Crystal, Symmetry, Case, Method, Remark, Result
cobalt monoaluminide, "Pm-3m, cubic", "S at a vacancy trap on the Co sublattice, S next to 8 Al and 6 Co", DFT (r2SCAN), "not checked against measurements; run without spin, though r2SCAN would give the crystal moments; the small cell strains the interstitial, raising its energy", "binding energy Eb between the vacancy and the S interstitial (zero-point vibrations omitted, positive if binding is favourable) 3.64 eV; ZPE-corrected binding energy of interstitial sulfur to the vacancy (positive for attraction) 3.69 eV"
RuSi, Pm-3m, "S trapped at a vacancy of Ru, S next to 6 Si and 2 Ru", RPBE on rescaled r²SCAN geometries, "not checked against measurements; the small cell strains the interstitial, raising its energy", "binding energy Eb between the vacancy and the S interstitial (zero-point vibrations omitted, positive if binding is favourable) 3.46 eV; zero-point-corrected vacancy binding energy E_bind of interstitial S (ZPE from r2SCAN, positive when binding is favorable) 3.49 eV"
nickel monosilicide, "Pnma, orthorhombic", "S at a vacancy trap on the Si sublattice, S next to 6 Ni and 2 Si", DFT (r2SCAN), not checked against measurements, "binding energy Eb between the vacancy and the S interstitial (zero-point vibrations omitted, positive if binding is favourable) 4.16 eV; ZPE-corrected binding energy of interstitial sulfur to the vacancy (positive for attraction) 4.16 eV"